DFT results

cleavage of the Si-N bond in SiH(NH2)2-NHSiH3 (a model cluster for hydrogen-rich silicon nitride or polysilazane) by aqueous H3PO4, microsolvated by 3 extra waters, 1 mol/L etchant, associative route by ωB97M-V/C-PCM//B3LYP-D4 (remark: this method missed its lab check) => Gibbs energy of the reactant complex relative to the separated reactants (25 °C) 9.1 kJ/mol, Gibbs energy of the first transition state relative to the separated reactants (Si-O forms, 25 °C) 9.0 kJ/mol, Gibbs energy of the first intermediate relative to the separated reactants (adduct, 25 °C) -32.8 kJ/mol, Gibbs energy of the second transition state relative to the separated reactants (2 H transfers, 25 °C) -7.2 kJ/mol, Gibbs energy of the second intermediate relative to the separated reactants (adduct, 25 °C) -58.8 kJ/mol, Gibbs energy of the third transition state relative to the separated reactants (Si-O forms and H transfer, 25 °C) -38.0 kJ/mol
the aqueous cleavage of the Si-N bond of Si(NH2)3-NHSiF3 (a cluster model of silicon nitride) by water (helped by H3PO4), 3 further explicit waters, etchant at 1 mol/L, associative path by ωB97M-V/SMD//B3LYP-D4 (remark: this method missed its lab check) => Gibbs energy of the reactant complex relative to the separated reactants (25 °C) -0.2 kJ/mol, Gibbs energy of the first transition state relative to the separated reactants (Si-O forms, 25 °C) 14.3 kJ/mol, Gibbs energy of the first intermediate relative to the separated reactants (adduct, 25 °C) -4.8 kJ/mol, Gibbs energy of the second intermediate relative to the separated reactants (adduct, 25 °C) -2.7 kJ/mol, Gibbs energy of the third intermediate relative to the separated reactants (adduct, 25 °C) -45.4 kJ/mol, Gibbs energy of the fourth intermediate relative to the separated reactants (adduct, 25 °C) 2.6 kJ/mol
cleavage of the Hf–O bond by aqueous OH⁻ in the Hf(OH)3-OHf(OH)3 cluster model of HfO2, 2 extra explicit H2O, [etchant] = 1 M, hydrolysis pathway by ωB97M-V/C-PCM//B3LYP-D4 (remark: this method missed its lab check; includes the metal's uptake of water; the metal may hold too few waters; forms with a further bridge, which can be much lower, were left out) => Gibbs energy of the reactant complex relative to the separated reactants (25 °C) -176.8 kJ/mol, Gibbs energy of the transition state relative to the separated reactants (Hf-O breaks, 25 °C) -98.1 kJ/mol, Gibbs energy of the product complex relative to the separated reactants (25 °C) -119.0 kJ/mol
cleavage of the In–N bond by aqueous HF2⁻ in the In(OH)F(H2O)-NHIn(OH)2(H2O) cluster model of InN, 3 additional explicit water molecules, 1 M etchant, pathway in which the metal first binds the incoming group by LC-ωPBE-D3(BJ)/SMD//B3LYP-D4 (remark: this method missed its lab check; includes the metal's uptake of water; the metal may hold too few waters; forms with a further bridge, which can be much lower, were left out) => Gibbs energy of the reactant complex relative to the separated reactants (25 °C) -33.8 kJ/mol, Gibbs energy of the first transition state relative to the separated reactants (In-F forms, 25 °C) -9.9 kJ/mol, Gibbs energy of the first intermediate relative to the separated reactants (with the bond whole and a new group other than water on the metal, 25 °C) -53.6 kJ/mol, Gibbs energy of the second transition state relative to the separated reactants (In-F forms, 25 °C) -24.8 kJ/mol, Gibbs energy of the second intermediate relative to the separated reactants (with the bond whole and a new group other than water on the metal, 25 °C) -60.7 kJ/mol, Gibbs energy of the third transition state relative to the separated reactants (In-N breaks, 25 °C) 12.9 kJ/mol
cleavage of the Ga–O bond in the Ga(OH)2(H2O)–OZn(OH)(H2O)2 cluster (a model of In, Ga, Zn or Sn oxide, e.g. IGZO or ITO) by aqueous HCl, pathway with the new ligand coordinating to the metal first, 3 additional explicit waters, preformed etchant complex at 1 mol/L by LC-ωPBE-D3(BJ)/SMD//B3LYP-D4 (remark: this method missed its lab check; includes the metal's uptake of water; the metal may hold too few waters; forms with a further bridge, which can be much lower, were left out) => Gibbs energy of the reactant complex relative to the separated reactants (25 °C) -55.1 kJ/mol, Gibbs energy of the first transition state relative to the separated reactants (Ga-Cl forms, 25 °C) -27.8 kJ/mol, Gibbs energy of the intermediate relative to the separated reactants (with the bond whole and a new group other than water on the metal, 25 °C) -50.5 kJ/mol, Gibbs energy of the second transition state relative to the separated reactants (Ga-O breaks, 25 °C) -15.4 kJ/mol, Gibbs energy of the product complex relative to the separated reactants (25 °C) -24.1 kJ/mol
aqueous-phase Si–H scission by H2F3⁻ in the SiH(SiH3)2-H cluster model of Si, microsolvated by 3 extra waters, 1 mol/L etchant, associative route by r2SCAN-D4/SMD//B3LYP-D4 (remark: this method missed its lab check) => Gibbs energy of the reactant complex relative to the separated reactants (25 °C) 28.6 kJ/mol, Gibbs energy of the first transition state relative to the separated reactants (Si-F forms and 2 H transfers, 25 °C) 65.3 kJ/mol, Gibbs energy of the intermediate relative to the separated reactants (adduct, 25 °C) 62.4 kJ/mol, Gibbs energy of the second transition state relative to the separated reactants (Si-H breaks and 2 H transfers, 25 °C) 64.1 kJ/mol, Gibbs energy of the product complex relative to the separated reactants (25 °C) -36.0 kJ/mol
Si-C bond breaking in the Si(OH)2F-CH2SiH3 model cluster for SiC or SiCO (etch species: HF2⁻, solvent: water), microsolvated by 3 extra waters, 1 mol/L etchant, associative route by r2SCAN-D4/SMD//B3LYP-D4 (remark: this method missed its lab check) => Gibbs energy of the reactant complex relative to the separated reactants (25 °C) 2.7 kJ/mol, Gibbs energy of the first transition state relative to the separated reactants (Si-F forms and H transfer, 25 °C) 60.0 kJ/mol, Gibbs energy of the intermediate relative to the separated reactants (adduct, 25 °C) 15.3 kJ/mol, Gibbs energy of the second transition state relative to the separated reactants (Si-C breaks and H transfer, 25 °C) 121.5 kJ/mol, Gibbs energy of the product complex relative to the separated reactants (25 °C) -97.0 kJ/mol
wet-etch reaction in which liquid water breaks the Si-Si bond of silicon modeled as a Si(OH)3-SiH3 cluster, model with 4 extra explicit waters, reacting associatively in pure water by LC-ωPBE-D3(BJ)/SMD//B3LYP-D4 (remark: this method missed its lab check) => Gibbs energy of the reactant complex relative to the separated reactants (25 °C) 14.5 kJ/mol, Gibbs energy of the intermediate relative to the separated reactants (adduct, 25 °C) 57.7 kJ/mol, Gibbs energy of the second transition state relative to the separated reactants (Si-Si breaks and 2 H transfers, 25 °C) 106.7 kJ/mol, Gibbs energy of the product complex relative to the separated reactants (25 °C) -85.6 kJ/mol